Calculated properties

r2SCAN on HSE06 geometries run on bixbyite In2O3, Zr–F defect pair (Zr_In–F_i), charge +1, spin 1/2, on the In site with 6 O at a mean 2.19 Å, about C1 symmetry, nucleus: In with 6 O at 2.11 to 2.24 Å, 4.62 Å from the atom with the most spin (remark: a lower, rearranged state exists; the isotropic part lacks core polarization) finished: ¹¹⁵In isotropic hyperfine constant = -40.5 MHz, axial hyperfine parameter b for indium-115 (with A∥ = a + 2b) = 1.78 MHz